Simulation summary

crystal  system  functional  remark  result
non-defect Hf-O bond near the interface of a-In3GaZn2O8 covered by a-HfO2  0.8 Å into the amorphous HfO2 from interface 1, total charge 0, reaction: Hf-O + H2 → Hf-H + H-O  HISS  one path at one site in one model; not checked against measurements  energy of the initial state with respect to the neutral site plus free H2 1.04 eV; transition-state energy relative to the isolated neutral site and gas-phase H2 1.63 eV; final-state energy relative to the isolated neutral site and gas-phase H2 1.13 eV
V_O defect in the interface region of a-SiO2 on a-InGaZnO4, interface model 2  0.5 Å into the amorphous InGaZnO4 from interface 2, total charge 0, reaction: among the atoms of the O vacancy + H2, a step that breaks In-Si, Zn-O and H-H and forms In-O, In-O, In-O, In-H, Zn-O, Zn-O and Si-H  r2SCAN  one path at one site in one model; not checked against measurements  energy of the initial state with respect to the neutral site plus free H2 0.35 eV; final-state energy relative to the isolated neutral site and gas-phase H2 -0.65 eV
regular Si-N bond near the interface of nitrided SiO2 on Si(001)  1.5 Å into the amorphous SiO2 from interface 1, total charge 0, reaction: Si-N + H2 → Si-H + H-N  HISS  one path at one site in one model; may include a change elsewhere in the stack; the reactants have a lower arrangement; not checked against measurements  energy of the initial state with respect to the neutral site plus free H2 0.39 eV
an O vacancy near the interface of HfO2/SiO2 on Si(001)  0.3 Å into the Si from interface 1, the upper (001) face of Si against SiO2, total charge 0, reaction: Si-Si + H2 → Si-H + H-Si  RPBE  one path at one site in one model; not checked against measurements  energy of the initial state with respect to the neutral site plus free H2 0.00 eV; transition-state energy relative to the isolated neutral site and gas-phase H2 2.41 eV; final-state energy relative to the isolated neutral site and gas-phase H2 1.04 eV
an O vacancy near the interface of amorphous HfO2 on amorphous Al2O3  0.9 Å into the amorphous Al2O3 from interface 1, total charge 0, reaction: the O vacancy + H2 → 2 H on its cations  HISS  one path at one site in one model; not checked against measurements  energy of the initial state with respect to the neutral site plus free H2 0.69 eV; transition-state energy relative to the isolated neutral site and gas-phase H2 0.99 eV
non-defect Al-O bond near the interface of a-InGa3Zn2O8 covered by a-Al2O3  0.8 Å into the amorphous Al2O3 from interface 2, total charge 0, reaction: Al-O + H2 → Al-H + H-O  HISS  one path at one site in one model; not checked against measurements  energy of the initial state with respect to the neutral site plus free H2 0.95 eV; transition-state energy relative to the isolated neutral site and gas-phase H2 1.36 eV; final-state energy relative to the isolated neutral site and gas-phase H2 1.14 eV